Simulation summary

Ca2MnAg3Ge4 in No. 21 by DFT-LDA (remark: doubtful: it includes the strain energy of another functional's geometry) => CaAg2Ge2–CaMn2Ge2 mixing energy (I4/mmm endmembers as reference) -11.23 meV per atom
CaMnAgGe2 in No. 22 by SevenNet-l3i5 (machine-learned potential) => CaAg2Ge2–CaMn2Ge2 mixing energy (I4/mmm endmembers as reference) 48.58 meV per atom